First-principles data

- Hf1 O4 Zr1 (space group Pc, No. 7), N replacing O adjacent to Y replacing Hf, polar orthorhombic phase, Hf and Zr in alternate (001) planes, charge +3, spin 1/2, on the O site with 2 Hf and 1 Zr at a mean 2.11 Å, about C1 symmetry, nucleus: Zr with 6 O at 1.99 to 2.24 Å and 1 N at 2.26 Å, 2.26 Å from the atom with the most spin: DFT-HSE06 quadrupolar coupling constant of ⁹¹Zr 55.6 MHz, EFG asymmetry parameter η 0.34, net unpaired spin inside the atomic Voronoi polyhedron 0.019 electrons, spin-up minus spin-down s occupation in the atom's PAW sphere 0.001 electrons, atomic p spin population ρ_p (PAW sphere) 0.002 electrons, N_d↑ − N_d↓ in the atom's PAW sphere 0.009 electrons
- monoclinic HfO2 (space group P2_1/c, No. 14), Ti replacing Hf adjacent to Zr replacing Hf, charge -2, spin 1, about C1 symmetry, nucleus: Zr with 7 O at 1.96 to 2.31 Å, part of the defect, 3.91 Å from the atom with the most spin: DD-PBE0 on HSE06 geometries (remark: not checked against measurements) quadrupolar coupling constant of ⁹¹Zr -33.6 MHz
- baddeleyite (ZrO2), Y replacing Zr adjacent to a H interstitial defect, charge -1, spin 1/2, about C1 symmetry, nucleus: Zr with 7 O at 2.05 to 2.29 Å, 5.7 Å from the atom with the most spin: DD-PBE0 on HSE06 geometries (remark: not checked against measurements; this charge is never the stable one) quadrupolar coupling constant of ⁹¹Zr -25.4 MHz
- sapphire (Al2O3), Si replacing Al adjacent to Zr replacing Al, charge +1, spin 1/2, about C1 symmetry, nucleus: Zr with 6 O at 1.99 to 2.19 Å, part of the defect and with the most spin: DD-PBE0 on HSE06 geometries (remark: not checked against measurements; this charge is never the stable one) quadrupolar coupling constant of ⁹¹Zr -46.0 MHz
- zircon-type ZrSiO4, P replacing Si adjacent to a H interstitial defect, charge -1, spin 1/2, about C1 symmetry, nucleus: Zr with 8 O at 2.20 to 2.36 Å, with the most spin: DFT-HSE06 (remark: not checked against measurements; this charge is never the stable one) quadrupolar coupling constant of ⁹¹Zr -48.2 MHz, EFG asymmetry parameter η 0.71
- alpha-quartz SiO2 (space group P3221), Zr on Si's site next to Zr on Si's site, charge -1, spin 1/2, about C1 symmetry, nucleus: Zr with 4 O at 1.93 to 1.97 Å, part of the defect, 3.06 Å from the atom with the most spin: DD-PBE0 on HSE06 geometries (remark: not checked against measurements; a lower, rearranged state exists) quadrupolar coupling constant of ⁹¹Zr 38.5 MHz
- Al1 N1, Zr replacing Al adjacent to a H interstitial defect, charge +1, spin 1/2, about Cs symmetry, nucleus: Zr with 5 N at 2.04 to 2.90 Å and 1 H at 2.09 Å, part of the defect, 2.09 Å from the atom with the most spin: PBEsol on HSE06 geometries (remark: this charge is never the stable one; the sign means little, as η is near 1) quadrupolar coupling constant of ⁹¹Zr -25.7 MHz